Computed values

## InGaZnO₄ in the amorphous phase, O atom (bonded to 1 Ga and 2 Zn; 3.63 Å from the defect) at interstitial H (charge +1; as a hydroxyl; nearest metals Zn at 2.4 Å, Zn at 2.5 Å, Zn at 2.6 Å, In at 2.7 Å and Zn at 2.9 Å)
HSE06 on r²SCAN geometries results
remark: such values missed their lab check; a learned potential made the glass; includes a lasting rearrangement of the glass
¹⁷O C_Q: 4.07 MHz

## amorphous SiO₂ with 4.1 OH/nm², reaction [C4H10O3P]* + Ru(tmm)(CO)3 → [C4H10O3P]Ru(tmm)(CO)2* + CO (Ru(tmm)(CO)3 = tricarbonyl(trimethylenemethane)ruthenium) at a full inhibitor layer of butylphosphonic acid (bound by BuPO3H2 + OH* → PC4H10O3* + H2O; 3.4 per nm²), lateral cell area 1.45 nm², under 10 Pa of gas
transition-state theory on optB88-vdW//r²SCAN+rVV10 results
remark: not checked against measurements; one patch of a glass that a learned potential made; the slab has a lower form; with estimated vibrations
E_a for desorption of the gaseous product (Arrhenius, 250 °C): 0.41 eV
log10(k_des/s⁻¹) of the gaseous product at 250 °C: 11.2

## bare Ru(0001), intact adsorbed WCl5, coverage 0.99 per nm²
r²SCAN on r²SCAN+rVV10 geometries results
remark: at best metastable, as a reacted form is lower
Φ_(surface+adsorbate): 5.51 eV

## Ge (Fd-3m) doped with 1.85 at.% substitutional Sn (8.1×10²⁰ cm⁻³), neutral dopants on a regular lattice, r2SCAN cell of the dopant-free crystal, SOC off, L valley used for the CBM
LAK on r²SCAN geometries results
remark: not checked against measurements
valence-band shift ΔE_v relative to the undoped crystal, aligned at the host cores: 0.033 eV
valence-band-edge spectral weight after doping: 99 %
projection of the VBM state onto Sn: 3.5 %
shift of the conduction band minimum on doping, referenced to the host atomic cores: 0.022 eV
retained spectral weight at the conduction band minimum (CBM): 98 %
Sn share of the CB edge: 1.1 %

## amorphous phase of In-Ga-Zn-O with 1:1:2 cation stoichiometry, interstitial H (charge 0; as H on metal; nearest metals Zn at 1.7 Å, Ga at 2.0 Å, Zn at 2.3 Å, Ga at 2.5 Å and Ga at 3.4 Å)
HSE06 on r²SCAN geometries results
remark: not checked against measurements; a learned potential made the glass; the structure isn't a minimum in HSE06; this form is never the stable one in HSE06
root-mean-square width of the entire electron spin resonance spectrum arising from indium, gallium and hydrogen hyperfine interactions: 16.7 mT
RMS field spread σ_B of the whole In, Ga and H EPR hyperfine pattern about its center of gravity (largest single-nucleus contribution excluded): 7.4 mT
spin delocalization (participation ratio, fraction of the ~160-atom cell): 0.035

## solid C8H12O8Si (SMILES CC(=O)O[Si](OC(C)=O)(OC(C)=O)OC(C)=O), molecular crystal, sp. gr. P4̄21c, Z(primitive) = 2
r²SCAN-D4//rev-vdW-DF2 results
remark: the same calculation in rev-vdW-DF2 missed its lab check on differences between like compounds; melting and decomposition are ignored
common logarithm of the equilibrium vapor pressure in Pa at 25 °C: -2.1
common logarithm of the equilibrium vapor pressure in Pa at 75 °C: 0.9
common logarithm of the equilibrium vapor pressure in Pa at 125 °C: 3.1
common logarithm of the equilibrium vapor pressure in Pa at 175 °C: 4.8
T_sub at a vapor pressure of 1 Torr: 374 K

## O-site F dopant in amorphous InGaZnO (In/Ga/Zn = 10/1/1), original O-site coordination: 1 Zn + 3 In at 2.03, 2.13, 2.16 and 2.37 Å, respectively
HISS results
remark: a learned potential made the glass; not checked against measurements; one site in one model
transition level (+/-) below E_c: -0.38 eV

## gaseous dimethoxydimethylsilane (SiMe2(OMe)2), Si atom (bonded to 2 O and 2 C), molecule in vacuo
HSE06 ΔSCF on r²SCAN+rVV10 geometries results
Si 2p3/2 binding energy (referenced to the vacuum level, calibrated to one measured line): 106.85 eV
XPS chemical shift of Si 2p3/2 vs. Si bonded to 4 H in SiH₄(g): -0.25 eV

## the reaction SiF* + H* → HF* + Si* on Si-terminated TaSi2(10-12)
harmonic transition-state theory on r²SCAN+rVV10//rev-vdW-DF2 results
remark: the same calculation in rev-vdW-DF2 missed its lab check on barriers
log10 k_fwd (s⁻¹ per site, unit coverages) at 200 °C: -11.6
log10 k_fwd (s⁻¹ per site, unit coverages) at 300 °C: -7.2
log10 k_fwd (s⁻¹ per site, unit coverages) at 400 °C: -4.2
log10 of the site-normalized backward rate constant in s⁻¹ at unit coverages, 300 °C: 7.2

## non-crystalline Ga-Zn oxide of metal composition Ga:Zn = 1:2, O atom (bonded to 2 Ga and 2 Zn; to 2 Ga and 1 Zn without the defect; 3.15 Å from the defect) at an O vacancy (charge 0; the missing O was bonded to 2 Ga and 1 Zn; nearest metals Ga at 1.6 Å, Ga at 1.6 Å, Zn at 2.9 Å, Zn at 3.4 Å and Zn at 3.4 Å)
HSE06 on r²SCAN geometries results
remark: such values missed their lab check; a learned potential made the glass; includes a lasting rearrangement of the glass
¹⁷O C_Q: -3.37 MHz

## surface reaction CH₃C(N)CHO(ads) + O(ads) → CH₃C(N)CO(ads) + OH(ads) on Cu(111)
harmonic transition-state theory on RPBE//rev-vdW-DF2 results
log10 k_fwd (s⁻¹ per site, unit coverages) at 200 °C: 5.0
log10 k_fwd (s⁻¹ per site, unit coverages) at 300 °C: 6.7
log10 k_fwd (s⁻¹ per site, unit coverages) at 400 °C: 7.9
log10 of the site-normalized backward rate constant in s⁻¹ at unit coverages, 300 °C: 6.6

## gaseous PdH2, name: palladium dihydride
B2GP-PLYP-D3(BJ)//ωB97X-D3(BJ) results
remark: not checked against measurements
vertical detachment energy of the anion: 2.69 eV

## N-for-O substitution in amorphous Ga-Zn oxide with 1 Ga to every 1 Zn, O site with Ga–O = 1.80 Å and Zn–O = 1.85, 1.96 Å before defect formation
hybrid DFT (HSE06) results
remark: a learned potential made the glass; not checked against measurements, and a related check on crystals missed; one site in one model
transition level (+/-) above E_v: 1.83 eV

## the gas-phase dissociation POI2 → PI2 + O
r²SCAN-D4//ωB97X-D3(BJ) results
remark: not checked against measurements
bond dissociation energy (BDE) at 0 K: 5.04 eV

## phosphosilicate glass with one P to eight Si (modelled as Si32P4O74), one HF molecule, at one cell's bottleneck, in a ring of 7 Si, 2 P and 9 O atoms, centred 2.3 Å from the nearest atom of the undisturbed glass, closest contact H to O 1.70 Å
r²SCAN+rVV10 results
remark: not checked against measurements; the glass is a bond-switching model
activation energy for permeation, from the gas phase to the top of the easiest path through the glass: -0.12 eV
diffusion activation energy E_D (maximum along the most favourable pathway through the glass, measured from the most stable site): 0.62 eV
ZPE correction to the activation energy of permeation: 0.08 eV

## cyclic fragment cyclo[C(CH₂CH₃)CH₂CH₂CH₂CH] on the Si-terminated IrSi(011) slab (cell axes b < a < c)
detailed balance with unit sticking on rev-vdW-DF2 results
remark: this method missed its lab check on binding energies
log10(k_d/s⁻¹) for desorption at 200 °C: 6.0
log10(k_d/s⁻¹) for desorption at 300 °C: 8.1
log10(k_d/s⁻¹) for desorption at 400 °C: 9.6

## aqueous oxidation of the Si-H bond of Si(SiH3)3-H (a cluster model of silicon) by H2O2 with F⁻, 3 extra explicit H2O, preassociated etchant at 1 mol/L, multistep oxidation
ωB97M-V/SMD//B3LYP-D4 results
remark: this method missed its lab check; the change with temperature is unreliable
ΔG‡(80 °C, largest rise from reactants or any earlier minimum): 135.9 kJ mol⁻¹
log10 of the Eyring rate constant per bond (s⁻¹) at 80 °C and 1 M preassociated etchant: -7.2

## gas-phase reaction Ni(CO)3(PEt3) → Ni(CO)2(PEt3) + CO
a collision-limit estimate on r²SCAN-D4//PBE0-D3(BJ) results
remark: not checked against measurements
upper bound on log10(k∞/s⁻¹) at 200 °C: 1.5
upper bound on log10(k∞/s⁻¹) at 300 °C: 4.6
upper bound on log10(k∞/s⁻¹) at 400 °C: 6.7

## (111)-oriented CoSi₂ with a bare surface ending in the atomic planes Si, Co, Si, N atom (bonded to 2 C, and to Si of the surface) of intact adsorbed pyridine, adsorbed at an areal density of 0.91/nm²
r²SCAN+rVV10 results
bond distance R(N–C): 1.35 Å
d(N–Si_surf): 1.92 Å
vertical distance above the highest heavy atom of the adsorbate-free surface: 1.9 Å

## the reaction CH3C* → CH2C* + H* on Ir(111)
rev-vdW-DF2 results
remark: this method missed its lab check
barrier height from the adsorbed reactant to the transition state: 0.93 eV

## silicon carbide [P6₃mc], cleavage fracture on (101̄1) planes, 4H structure, cleavage across a 0.48 Å interplanar gap, exposing silicon on one face and carbon on the other
PBEsol on rescaled r²SCAN geometries results
remark: not checked against measurements
ideal cleavage strength (rigid separation, estimated at the opening where the r2SCAN stress peaks): 62.5 GPa

## splitting of surface-bound HCl into chlorine and hydrogen adatoms on the (110) face of molybdenum precovered with 10.7 oxygen atoms per square nanometer, surface cell area 1.12 nm²
optB88-vdW//rev-vdW-DF2 results
remark: not checked against measurements; an adsorbed state may be short-lived; the layer rearranges into a lower form than its reference; the layer has a lower arrangement that the search missed
reaction energy with each species adsorbed separately: -1.63 eV

## H₂SO₄-aided reaction of Si(NHSiH₃)₂F-NHSiH₃ (SiN cluster model) with liquid water to break the Si-N bond, associative reaction path, 1 M etchant as a preformed complex, 3 added explicit waters
LC-ωPBE-D3(BJ)/SMD//B3LYP-D4 results
remark: this method missed its lab check; ωB97M-V's Si-N barriers are far below those from measured etch rates
free energy of activation ΔG_act (25 °C, max. rise from reactants or any prior minimum, even off-path): 69.4 kJ mol⁻¹
log10 of the Eyring rate constant per bond (s⁻¹) at 25 °C and 1 M preassociated etchant: 0.6

## the gas-phase reaction Ge(OEt)4 + H2O → Ge(OH)(OEt)3 + EtOH
transition-state theory on PBE0-D3(BJ) results
remark: not checked against measurements; the barrier from the reactants' complex may be much higher
log10 k_eff (s⁻¹) per molecule at 100 Pa co-reactant pressure and 200 °C: -3.8
log10 k_eff (s⁻¹) per molecule at 100 Pa co-reactant pressure and 300 °C: -2.8
log10 k_eff (s⁻¹) per molecule at 100 Pa co-reactant pressure and 400 °C: -2.1